Within DFT (PBEsol), Nb (Fm3̄m) is found to have a N(E_F) of 1.463 states/eV per atom and an average Fermi velocity of 5.256 10⁵ m/s.
Pd3Zn3Al2 (Pmm2) (at 6 GPa) was studied in DFT-LDA, where its N(E_F) equals 0.284 states/eV per atom.
Pb2CGe (R3m) (+1.8% shear strain between [0001] and [1-100]) was studied in PBE+D3, where its N(E_F) equals 0.238 states/eV per atom, its strain energy per atom equals 0.574 meV per atom and its τ equals 0.387 GPa.
BaSc₂NbO₆ (R32) was studied in DFT (PBEsol), where its N(E_F) equals 0.633 states/eV per atom.
Within DFT (PBEsol), LiBiTe2 (R3m) (on the lattice of LiInTe2) is found to have a N(E_F) of 0.130 states/eV per atom.
Within DFT (r2SCAN), Ba₂TiRuO₆ (Fm3̄m) is found to have a N(E_F) of 0.224 states/eV per atom, a spin polarization near E_F of -100 % and a maximum local spin moment of 1.137 μB.
NiSiN₂ (P3m1) (applied [112̄0]–[0001] shear of +1.5%) was studied in DFT (PBEsol), where its N(E_F) equals 0.602 states/eV per atom, its average Fermi velocity equals 2.552 10⁵ m/s, its strain energy per atom equals 0.432 meV per atom and its τ equals 0.904 GPa.
Within DFT-LDA, HfCl (R3̄m) is found to have a N(E_F) of 0.242 states/eV per atom and an average Fermi velocity of 2.618 10⁵ m/s.